crystal	system	theory	remark	result
Ru(PF2)2* dissociation into Ru(PF2)* and PF2* on Ru(0001)	-	optB88-vdW//rev-vdW-DF2	this method puts whole depositions too far uphill	energy of reaction with all species adsorbed separately 0.17 eV
dimerized Ge(100)-(2×1) with one terminal Ge-H bond per dimer atom	etch step (*Ge)GeF3 + H2O(g) → *GeH + GeF3(OH)(g) (H2O breaking the last Ge-Ge back bond; once the site has reacted with 2 HF), 1.28 nm² slab model	HSE06-D3(BJ)//r²SCAN+rVV10	not checked against measurements; may include the relief of strain in an etched pit	E_rxn (non-interacting products minus non-interacting reactants) 0.65 eV; reaction energy from separated reactants to adsorbed products 0.19 eV; energy required to desorb the volatile reaction product 0.47 eV
surface step CH2C(O)CHC(CH2)O* + O* → CH2C(O)CHC(CH)O* + OH* on the (111) face of molybdenum	-	RPBE//rev-vdW-DF2	not checked against measurements	energy of reaction with all species adsorbed separately 0.44 eV
bond scission of adsorbed HCHO that gives CH2* and O* on copper (111)	-	rev-vdW-DF2	not checked against measurements	energy of reaction with all species adsorbed separately 0.45 eV
dimerized Si(100)-(2×1) surface saturated with one H atom per dimer atom	reaction Si-H* + SiH3Cl → Si-SiH2Cl* + H2, slab cell with a surface area of 1.18 nm²	r²SCAN+rVV10	not checked against measurements	ΔE, separated reactants → adsorbed products -0.27 eV; reaction energy to the fully separated products, referenced to the separated reactants -0.22 eV; byproduct desorption energy, E_des 0.05 eV
reaction Ru(Me-amd)2(CO)2* → Ru(Me-amd)(CO)2* + Me-amd* on Ru/Si-terminated CsCl-type RuSi(110)	Me-amd: N,N'-dimethylacetamidinate	r²SCAN+rVV10//rev-vdW-DF2	this method puts whole depositions too far uphill	energy of reaction with all species adsorbed separately -3.17 eV
surface reaction SiF3(ads) → SiF2(ads) + F(ads) on C49-TiSi2(021) with Si termination (lattice parameters a < c < b)	-	optB88-vdW//rev-vdW-DF2	not checked against measurements	energy of reaction with all species adsorbed separately 0.20 eV
Rh(cyclo-CH2CHCHCHCHCH)* → Rh* + cyclo-CH2CHCHCHCHCH* on Rh(111)	-	optB88-vdW//rev-vdW-DF2	this method puts whole depositions too far uphill	energy of reaction with all species adsorbed separately -0.01 eV
the reaction Ti(CH3CH(CH3)O)4(NH)* → Ti(CH3CH(CH3)O)4* + NH* on N/Ti-terminated TiN(100)	-	rev-vdW-DF2	this method puts whole depositions too far uphill	energy of reaction with all species adsorbed separately 0.63 eV
amorphous Ta2O5 film surface with an areal OH density of 4.7/nm²	reaction RuCpEt(CO)2 → Ru(C5H5)Et(CO)* + CO (RuCpEt(CO)2 = dicarbonyl(cyclopentadienyl)(ethyl)ruthenium), slab cell with a surface area of 1.27 nm²	r²SCAN+rVV10	not checked against measurements; one patch of a glass that a learned potential made; the slab has a lower form	ΔE, separated reactants → adsorbed products 0.85 eV; reaction energy to the fully separated products, referenced to the separated reactants 1.06 eV; byproduct desorption energy, E_des 0.21 eV
adsorbate-free Si(001)-(2×1) strained biaxially by −3.0% in the surface plane	reaction Bi (second layer) + Si (top layer) → Bi (top layer) + Si (second layer) (direct exchange between the top two layers; the two bonded atoms swap places directly, with no adatom or vacancy to help), lateral cell area of 2.22 nm²	HSE06-D3(BJ)//r²SCAN+rVV10	not checked against measurements; its electronic state is in doubt	reaction energy ΔE -1.70 eV
stepped 4H-SiC(0001) surface with bilayer steps, H-terminated except at the reaction site	reaction Br* + H* → HBr(g) (recombinative desorption) at two neighbouring atoms of a step's edge (C-Br and C-H), lateral cell area of 2.62 nm²	rev-vdW-DF2//r²SCAN+rVV10	not checked against measurements	energy change of reaction, final state = separated products 3.24 eV
clean (-111) facet of m-ZrO2	etch step HCl(g) → Cl (on 1 Zr) + H (on 1 O) (HCl splitting its H-Cl bond, starting over Zr and O), A = 1.33 nm² per surface cell	r²SCAN+rVV10	not checked against measurements	energy change from the separated reactants to the product -2.06 eV
the reaction SiOCH3* → CH3O* + Si* on Si-terminated TaSi2(10-12)	-	r²SCAN+rVV10//rev-vdW-DF2	not checked against measurements	energy of reaction with all species adsorbed separately -0.17 eV
the reaction COH* → CO* + H* on Si-terminated IrSi(011) (axes b < a < c)	-	optB88-vdW//rev-vdW-DF2	not checked against measurements	energy of reaction with all species adsorbed separately -0.99 eV
amorphous HfO2 film surface with an areal OH density of 6.7/nm²	reaction ZrCl4 → ZrCl3* + Cl*, slab cell with a surface area of 1.19 nm²	HSE06-D3(BJ)//r²SCAN+rVV10	not checked against measurements; one patch of a glass that a learned potential made	ΔE, separated reactants → adsorbed products -2.52 eV